FeRhCu2 in #119 was studied in r²SCAN, where its 450 nm reflectance equals 64 %, its 550 nm reflectance equals 58 %, its 633 nm reflectance equals 60 % and its 650 nm reflectance equals 61 %.
Within r²SCAN, La2Ni2Cu3 in #12 is found to have a 450 nm reflectance of 53 %, a 550 nm reflectance of 57 %, a 633 nm reflectance of 59 % and a 650 nm reflectance of 59 %.